Calculated properties

| Compound | Space group | Case | Theory | Remark | Total magnetic moment per cell [Bohr magnetons] | Maximum atom-resolved spin moment [Bohr magnetons] |
|---|---|---|---|---|---|---|
| monoclinic Si2CO6 | C2, monoclinic | boron atom occupying a carbon lattice site, 1/4 substitution | PBE | doubtful: the run may have ended in a false, metastable or unconverged electronic or spin state | 0.000 | 0.000 |
| monoclinic In3Ga5Sb8 | Pm, monoclinic | neutral antimony vacancy (site 6 of 8), simulation box of 32 atoms | PBE | doubtful | 0.335 | 0.031 |
| trigonal InAl2P2As | P3m1, trigonal | silicon atom occupying an arsenic lattice site, 1/9 substitution | LDA | doubtful | 0.453 | 0.087 |
| hexagonal YAgO2 | P6_3/mmc, hexagonal | chlorine atom occupying an oxygen lattice site, 1/16 substitution | PBEsol | doubtful: the moment doesn't fit the electron count, so bands are partly filled on this k-mesh | 0.890 | 0.127 |
| cubic Al3GaP4 | P-43m, cubic | neutral aluminum vacancy, simulation box of 32 atoms | PBEsol | doubtful: the moment doesn't fit the electron count, so bands are partly filled on this k-mesh | 1.889 | 0.177 |
| zincblende GaN | - | neutral gallium vacancy, simulation box of 32 atoms | r2SCAN+D4 | - | 3 | 0.503 |
| tetragonal Mg2SnSiN4 | I-4, tetragonal | neutral tin vacancy, simulation box of 32 atoms | PBE | - | 4 | 0.707 |
| ZrOS | P213 | N substituting for O, 1 in 8 | PBE | doubtful: the moment doesn't fit the electron count, so bands are partly filled on this k-mesh | 0.683 | 0.190 |